[r2SCAN+rVV10] HgAg2GeTe4 (I-4, #82): net moment = 0.0 μB/atom
[r2SCAN+rVV10] MnLiF6 (R-3, #148): net moment = 0.2 μB/atom
[r2SCAN meta-GGA] NaCu3Sb2 (P-3m1): net moment = 0.0 μB/atom
[r2SCAN meta-GGA] CuTaTi (P4/nmm, #129): net moment = 0.0 μB/atom
[r2SCAN meta-GGA] PdNi2Se2 (I4/mmm, #139) (remark: the magnetic order is undecided): net moment = 0.0 μB/atom
[r2SCAN+rVV10] K2Cs2OCl2 (I4/mmm, #139): net moment = 0.0 μB/atom
[r2SCAN0] clinobarylite (Be2BaSi2O7): net moment = 0.0 μB/atom
[r2SCAN+rVV10] kesterite SnZnCuAgS4: net moment = 0.0 μB/atom
[r2SCAN+rVV10] Ce5Si3 (P63/mcm, #193): net moment = 1.0 μB/atom
[r2SCAN+rVV10] GaN3H9F3 (P21/c, #14): net moment = 0.0 μB/atom
[r2SCAN meta-GGA] KRbTeO3 (P-3, #147): net moment = 0.0 μB/atom
[r2SCAN meta-GGA] hexagonal strontium aluminate (P6322, #182): net moment = 0.0 μB/atom